With r2SCAN with hybrid band edges, we obtain for Ge₇Sn with an amorphous Ba₀.₆Si₀.₄O₁.₄ overlayer (remark: a learned potential made the glass; this method failed its lab check) a band offset CBM(Ba₀.₆Si₀.₄O₁.₄) − CBM(Ge₇Sn) of 3.412 eV and a band offset VBM(Ge₇Sn) − VBM(Ba₀.₆Si₀.₄O₁.₄) of 2.848 eV.
With r2SCAN+rVV10 with HSE06 band edges, we obtain for a film of hexagonal Tb(10-10) on HfO₂(010) [Pbca] (remark: this method failed a lab check: a barrier's change between two metals on one substrate; 4f levels left out) a ΦBn of 0.85 eV and a ΦBp of 5.16 eV.
With r2SCAN+rVV10 with HSE06 band edges, we obtain for a film of hexagonal Hf(0001) on Ruddlesden-Popper Ca₃Ti₂O₇(100) (remark: this method failed a lab check: a barrier's change between two metals on one substrate) a ΦBn of 0.18 eV and a ΦBp of 3.86 eV.
With r2SCAN+rVV10 with HSE06 band edges, we obtain for the Au(111)–Li₂O(111) interface a ΦBn of 5.42 eV.
Calculations on single-layer ZrS₂ supported on Fe(110) with r2SCAN+rVV10 with HSE06 band edges (remark: this method failed a lab check: a barrier's change between two contacts, against spectra) yield a ΦBn of 0.475 eV and a ΦBp of 1.511 eV.
With r2SCAN+rVV10 with HSE06 band edges, we obtain for a film of rock-salt PaN(100) on cubic MgAl₂O₄(100) (remark: this method failed a lab check: a barrier's change between two metals on one substrate) a ΦBn of 2.50 eV and a ΦBp of 4.77 eV.
With r2SCAN+rVV10 with HSE06 band edges, we obtain for a film of L21 Co₂FeAl(110) on γ-AgI(110) (remark: this method failed a lab check: a barrier's change between two metals on one substrate) a ΦBn of 0.71 eV and a ΦBp of 1.56 eV.
With r2SCAN+rVV10 with HSE06 band edges, we obtain for a film of cubic RuAl(111) on trigonal SrGeTeO₆(11-22) (remark: this method failed a lab check: a barrier's change between two metals on one substrate) a ΦBn of 0.83 eV and a ΦBp of 4.42 eV.
With r2SCAN+rVV10 with HSE06 band edges, we obtain for the K(110)–ThO₂(111) interface a ΦBn of 1.04 eV.
With r2SCAN+rVV10 with HSE06 band edges, we obtain for a film of CsCl-type NdHg(100) on orthorhombic MoO₃(100) (remark: this method failed a lab check: a barrier's change between two metals on one substrate; 4f levels left out) a ΦBn of 0.07 eV and a ΦBp of 3.13 eV.
With r2SCAN+rVV10 with HSE06 band edges, we obtain for a film of orthorhombic LaRh(010) on rhombohedral Ba₂NF(10-14) (remark: this method failed a lab check: a barrier's change between two metals on one substrate) a ΦBn of 0.11 eV and a ΦBp of 1.73 eV.
With r2SCAN+rVV10 with HSE06 band edges, we obtain for a film of tetragonal TiAl(110) on tetragonal Cu₂ZnSnSe₄(100) (remark: this method failed a lab check: a barrier's change between two metals on one substrate) a ΦBn of 0.05 eV and a ΦBp of 0.72 eV.
With r2SCAN+rVV10 with HSE06 band edges, we obtain for a film of orthorhombic Pt₃Ge₂(100) on orthorhombic ThSe₂(001) (remark: this method failed a lab check: a barrier's change between two metals on one substrate) a ΦBn of 0.35 eV and a ΦBp of 0.70 eV.
With r2SCAN+rVV10 with HSE06 band edges, we obtain for the Ag(001)–Bi₂O₃(010) interface a ΦBn of 1.22 eV.
Calculations on a film of α-Pt₂Si(100) on tetragonal AgIn₅Se₈(001) with r2SCAN+rVV10 with HSE06 band edges (remark: this method failed a lab check: a barrier's change between two metals on one substrate) yield a ΦBn of 0.00 eV and a ΦBp of 1.19 eV.
With r2SCAN with HSE06 band edges, we obtain for ScRh₃/BeTe(110) (remark: this method failed its lab check) a ΦBn of 1.73 eV and a ΦBp of 0.68 eV.
Calculations on TaSi₂/InP(110) with r2SCAN with HSE06 band edges (remark: this method failed a lab check: a barrier's change between two contacts on one III–V crystal; this method failed a lab check: a barrier's change between two nitrides or other such compounds on Si or Ge) yield a ΦBn of 0.32 eV and a ΦBp of 1.02 eV.
Calculations on TiAl₂/β-Ga₂O₃(010) with r2SCAN with HSE06 band edges (remark: this method failed its lab check) yield a ΦBn of 0.00 eV and a ΦBp of 4.18 eV.
Calculations on a film of orthorhombic Cr₃C₂(100) on hexagonal CuScO₂(11-20) with r2SCAN+rVV10 with HSE06 band edges (remark: this method failed a lab check: a barrier's change between two metals on one substrate) yield a ΦBn of 1.73 eV and a ΦBp of 1.92 eV.
Calculations on a film of L12 NbIr₃(110) on tetragonal Si₃Ge(112) [diamond structure (110)] with r2SCAN+rVV10 with HSE06 band edges (remark: this method failed a lab check: a barrier's change between two metals on one substrate) yield a ΦBn of 0.68 eV and a ΦBp of 0.14 eV.
With r2SCAN+rVV10 with HSE06 band edges, we obtain for the Re(0001)–Nb₂O₅(111) interface a ΦBn of 0.60 eV.
With r2SCAN with HSE06 band edges, we obtain for TaB₂/F-terminated diamond(001) (remark: this method failed its lab check) a ΦBn of 2.13 eV and a ΦBp of 3.17 eV.
Calculations on Ni₂Si/Si(111), with segregated Al with r2SCAN with HSE06 band edges (remark: this method failed its lab check) yield a ΦBn of 0.41 eV and a ΦBp of 0.70 eV.
Calculations on a film of tetragonal Pt₃Ge(112) on tetragonal TmOI(001) with r2SCAN+rVV10 with HSE06 band edges (remark: this method failed a lab check: a barrier's change between two metals on one substrate; 4f levels left out) yield a ΦBn of 1.37 eV and a ΦBp of 2.64 eV.